DFT results

Ga_Hg (next to 4 Se) in orthorhombic ordered Cd0.2Hg0.8S0.2Se0.8 (F222) (1 out of 12) was studied in r²SCAN, where its unit-cell parameter a equals 6.113 Å, its b-axis length equals 6.125 Å, its c-axis length equals 30.48 Å, its average distance from the dopant site to its 4 nearest neighbors equals 2.446 Å and its ΔV/V (per-atom volumes) equals -0.524 %.

Within MACE-MPA-0 (machine-learned potential), monoclinic Co-Pt-Ni compound Co2Pt4Ni3 (C2/m) is found to have a B0 of 220 GPa.

Within PBEsol, neutral Va_Nb in cubic Nb-W compound Nb3W5 (Im-3m) (32-atom supercell, Nb-rich conditions) is found to have a formation energy E_f of 5.01 eV.

Within r²SCAN, MgCd3Te4 (Pm-3m) is found to have a volume per atom of 27.8 Å³/atom.

Within LDA, Cl_Se in monoclinic germanium(IV) selenide (GeSe2) (C2/m) (1 out of 24) (remark: doubtful: it includes the strain energy of another functional's geometry) is found to have an energy of substitution of -0.16 eV.

The (10-10) surface of Mg3RhPt2In3 (P-62m) (6.7 Å film) was studied in HSE06 (remark: doubtful: it includes the strain energy of another functional's geometry), where its surface energy γ equals 1.18 J/m^2.

Within PBEsol, the (11-20) surface plane of rhombohedral nickel(III) fluoride (NiF3) (R-3) (4.8 Å thick film) is found to have a CBM depth below vacuum of 8.15 eV.

Within optB88-vdW, Cd_Al in C11b Cr2Al (1 out of 9) (remark: doubtful: it includes the strain energy of another functional's geometry) is found to have an energy of substitution of 1.96 eV.

P substituting for Se in Pd3Tl2Se2 (R-3m) (1 in 8) was studied in HSE06, where its average DOS within approximately ±0.4 eV of the Fermi level equals 0.361 states/eV per atom.

Neutral Ti_i in cubic Ba2TiSnO6 (barium titanium tin oxide) (Fm-3m) (supercell size: 40 atoms) was studied in MGGAC, where its net spin magnetisation per cell equals 1.995 μB and its maximum site-projected spin moment equals 1.053 μB.

Within EV93, orthorhombic ordered In1.5Ga0.5NAs (Amm2) is found to have an average DOS within approximately ±0.4 eV of the Fermi level of 0.133 states/eV per atom.

W_Cu in stannite copper cadmium tin selenide (I-42m) (1 out of 8) was studied in HSE06 (remark: doubtful: it includes the strain energy of another functional's geometry), where its energy of substitution equals 4.21 eV.

Within PBEsol, the (010) surface plane of orthorhombic Nb-Co-Al compound NbCo6Al5 (Cmmm) (18.3 Å thick film) is found to have a mean NN distance of 2.441 Å, a film thickness measured between the outermost atomic centers of 16.47 Å and a closest atom–atom distance of 2.380 Å.

Within PBEsol, neutral Va_In (9-fold site) in trigonal Ca3In4Ge2 (calcium indium germanide) (P31m) (vs. pure elements, 27 atoms/cell) (remark: doubtful) is found to have a formation energy E_f of 0.32 eV.

Neutral Se_S in hexagonal MoVS2Se2 (P-6m2) (supercell size: 24 atoms) was studied in LDA, where its average DOS within approximately ±0.4 eV of the Fermi level equals 0.504 states/eV per atom, its spin polarization around the Fermi energy equals -5.24 %, its net spin magnetisation per cell equals 1.747 μB and its maximum site-projected spin moment equals 0.403 μB.

Neutral P_Ge in tetragonal ordered ZrCuGe0.5Si0.5P (P-4m2) (vs. pure elements, 32 atoms/cell) was studied in r²SCAN (remark: doubtful), where its formation energy E_f equals -0.52 eV.

Within r2SCAN+rVV10, the (11-20) surface plane of rhombohedral Ir-Rh-Ni-Al compound IrRhNi2Al4 (R-3m) (10.4 Å thick film) is found to have a surface energy γ of 1.90 J/m^2.

Ga_Sc in AlB2-type scandium diboride (P6/mmm) (doped with 25% gallium) was studied in r²SCAN, where its average DOS within approximately ±0.4 eV of the Fermi level equals 0.289 states/eV per atom.

Within HSE06, the (110) surface plane of tetragonal Ir-Co compound Ir2Co3 (I4/mmm) (3.7 Å thick film) is found to have a computed VBM–CBM gap of 0.00 eV.

Within PBEsol, orthorhombic Sc4Sn2S7N (Immm) (far configuration) (remark: doubtful) is found to have an E_int of the pair (< 0 for attraction) of 0.388 eV.

Within HSE06, Ir_Ga in beta-gallium mononitride (1 out of 16) is found to have a computed maximum bandgap in the neighbourhood of the Fermi energy of 0.889 eV, a computed energy of the lowest unoccupied state relative to the highest occupied state of 0.476 eV, a net spin magnetisation per cell of 2 μB and a maximum site-projected spin moment of 1.181 μB. As measured, undoped GaN (zincblende, F-43m) has a band gap of 3.3 eV (low temperature).

Within PBEsol, La2Lu2Te2SeS (P2/m) is found to have a volume per atom of 26.4 Å³/atom.

Within HSE06, neutral Se_S in tetragonal ordered CdS0.5Se0.5 (I-42d) (supercell size: 40 atoms) is found to have an average outward displacement of the defect's nearest neighbors of 0.087 Å and a maximum atomic displacement in the host lattice of 0.087 Å.

Within r²SCAN, Ga_Zn in monoclinic ordered Mg0.375Cd0.375Zn0.25O (C2/m) (1 out of 4) is found to have a unit-cell parameter a of 20.50 Å, a b-axis length of 3.097 Å, a c-axis length of 5.547 Å, an average distance from the dopant site to its 6 nearest neighbors of 2.071 Å and a ΔV/V (per-atom volumes) of 1.137 %.